MACE-MPA-0 (machine-learned potential) gives HfZrO$_{2}$Se$_{2}$ [Pmm2, #25] (remark: without LO-TO splitting) a highest phonon wavenumber at q = 0 (without LO–TO splitting) of 404 cm-1.

DFT-HSE06 predicts that TaCuSi [P6$_{3}$/mmc, #194] (remark: without LO-TO splitting) has a highest phonon wavenumber at q = 0 (without LO–TO splitting) of 450 cm-1.

MACE-MPA-0 (machine-learned potential) gives Co$_{4}$NiCu$_{5}$ [P3m1, #156] (remark: without LO-TO splitting) a highest phonon wavenumber at q = 0 (without LO–TO splitting) of 254 cm-1.

PET-OMat-S (machine-learned potential) gives FeCoNi$_{3}$ [R3m, #160] (remark: without LO-TO splitting) a highest phonon wavenumber at q = 0 (without LO–TO splitting) of 290 cm-1.

rVV10 predicts that MoVS$_{3}$Se [Pm, #6] (remark: without LO-TO splitting) has a highest phonon wavenumber at q = 0 (without LO–TO splitting) of 409 cm-1.

PET-OMat-S (machine-learned potential) gives In$_{2}$Al$_{4}$N$_{5}$As [P3m1, #156] (remark: without LO-TO splitting) a highest phonon wavenumber at q = 0 (without LO–TO splitting) of 751 cm-1.

MACE-MPA-0 (machine-learned potential) gives Co$_{5}$PdGe$_{3}$ [Amm2, #38] (remark: without LO-TO splitting) a highest phonon wavenumber at q = 0 (without LO–TO splitting) of 311 cm-1.

PET-MAD-S 1.6+D3(BJ) (machine-learned potential) gives C$_{2}$H$_{8}$FN$_{4}$O$_{4}$P [Cc, #9] (1.5 GPa) (remark: without LO-TO splitting) a highest phonon wavenumber at q = 0 (without LO–TO splitting) of 3617 cm-1.

SevenNet-0 (machine-learned potential) gives RbSnBi [P63mc] (remark: without LO-TO splitting) a highest phonon wavenumber at q = 0 (without LO–TO splitting) of 115 cm-1.

DFT-PBEsol gives TiWV2C4 [C2/m] (remark: without LO-TO splitting) a highest phonon wavenumber at q = 0 (without LO–TO splitting) of 733 cm-1.

PET-OMat-S (machine-learned potential) gives MgCd4S3Se2 [C2/m] (remark: without LO-TO splitting) a highest phonon wavenumber at q = 0 (without LO–TO splitting) of 244 cm-1.

r2SCAN+D3(BJ) gives C$_{14}$H$_{8}$S$_{6}$ [P2$_{1}$/c, #14] (remark: without LO-TO splitting) a highest phonon wavenumber at q = 0 (without LO–TO splitting) of 3262 cm-1.